First-principles data

According to r2SCAN shifted to the HSE06 gap, TaAgO₃ (Pnma) has a refractive index n (λ → ∞) of 2.30, an electronic dielectric constant of 5.28, a refractive index n (λ = 589 nm) of 2.39, a static electronic birefringence of 0.004, a birefringence (λ = 589 nm) of 0.008 and an Abbe number of 18. At the r2SCAN level, Zn₂Pt₂Zr (I4/mmm) shows an average partial charge on zirconium by Bader partitioning of 1.92 e, an average partial charge on platinum by Bader partitioning of -1.34 e and an average partial charge on zinc by Bader partitioning of 0.38 e. At the r2SCAN level, Rh2CuGa (P4/mmm) shows a Rh 4d PDOS per atom integrated over occupied states of 8.4, an occupied Rh 4d band centre relative to EF of -2.46 eV, a Cu 3d PDOS per atom integrated over occupied states of 9.6, an occupied Cu 3d band centre relative to EF of -2.61 eV, a Ga 4s PDOS per atom integrated over occupied states of 1.1 and an occupied Ga 4s band centre relative to EF of -7.40 eV. At the r2SCAN+rVV10 level, ZnC₈O₄F₄·4H₂O (P1̄) shows a Zn 3d PDOS per atom integrated over occupied states of 10, a barycentre of the filled part of the Zn 3d band referenced to the valence band edge Ev of -3.84 eV, a H 1s PDOS per atom integrated over occupied states of 0.4, a barycentre of the filled part of the H 1s band referenced to the valence band edge Ev of -7.41 eV, a C 2p PDOS per atom integrated over occupied states of 2.1 and a barycentre of the filled part of the C 2p band referenced to the valence band edge Ev of -5.40 eV. According to r2SCAN, Ni14PtZn (Amm2) has an E_f of -0.03 eV atom⁻¹. At the r2SCAN level, GaScCa₂S₅ (Cmc2₁) shows an average partial charge on calcium by Bader partitioning of 1.55 e, an average partial charge on scandium by Bader partitioning of 1.87 e, an average partial charge on gallium by Bader partitioning of 1.29 e and an average partial charge on sulfur by Bader partitioning of -1.25 e. According to r2SCAN, filled skutterudite Fe₄TbP₁₂ has a mean Bader atomic volume of terbium of 14.9 Å^3, a mean Bader atomic volume of iron of 10.0 Å^3 and a mean Bader atomic volume of phosphorus of 14.9 Å^3. According to r2SCAN+rVV10, PaI4Cl (I4/m) has a Vzz at the Pa nucleus of 18.8 ×10²¹ V/m², an asymmetry parameter of the electric field gradient at Pa of 0.00, a Vzz at the I nucleus of 11.3 ×10²¹ V/m², an asymmetry parameter of the electric field gradient at I of 0.89, an abs(CQ) for I of 189 MHz and a position of the highest-frequency peak in the iodine NQR spectrum of 50.8 MHz.